Simulation summary

Compound, Symmetry, Case, Functional, Remark, Result
Ta5Mo, Cmmm, -, BLYP, -, density of states within about 0.2 eV of the Fermi level 1.143 states/eV per atom
Hf2 Pd1 Si2, "Immm, #71", at 4.5 GPa, r2SCAN+D3(BJ), -, density of states within about 0.2 eV of the Fermi level 0.472 states/eV per atom
Mn1 Pd5, "P6̄2m, #189", -, r²SCAN, not the ground state, density of states within about 0.2 eV of the Fermi level 0.929 states/eV per atom; spin polarisation near the Fermi level -27.66 %; shear modulus (Hill average) 51.93 GPa; Young's modulus (Hill average) 141.2 GPa; elastic constant C11 242.3 GPa; elastic constant C12 141.5 GPa
TiPt2, I4/mmm, -, HISS, -, density of states within about 0.2 eV of the Fermi level 0.339 states/eV per atom; mean Fermi velocity 4.363 10⁵ m/s
C15 TiCr₂, -, uniaxial strain ∥ [111]: +1%, GGA-PBEsol, -, "density of states within about 0.2 eV of the Fermi level 0.541 states/eV per atom; energy relative to the unstrained cell 0.865 meV/atom; uniaxial stress, positive in tension 2.189 GPa"
Ba1 Mg1 Sr1, "Imma, #74", at the lattice parameters of BaCaMg, LAK, -, density of states within about 0.2 eV of the Fermi level 1.354 states/eV per atom
As1 Ga3 S2, "Immm, #71", -, revTPSS, -, density of states within about 0.2 eV of the Fermi level 0.256 states/eV per atom
O4 Ti3, "I4/mmm, #139", -, HISS, -, density of states within about 0.2 eV of the Fermi level 0.220 states/eV per atom